DFT results

An O atom (bonded to 4 Zn; 3.42 Å from the defect) at an O vacancy (charge +2; the missing O was bonded to 2 Ga and 1 Zn; nearest metals Ga at 2.1 Å, Zn at 2.2 Å, Ga at 2.6 Å, Zn at 3.0 Å and In at 3.2 Å) in amorphous InGaZnO4 was studied in HSE06 on r2SCAN geometries (remark: such values missed their lab check; a learned potential made the glass), where its ¹⁷O quadrupolar coupling constant C_Q equals 2.39 MHz.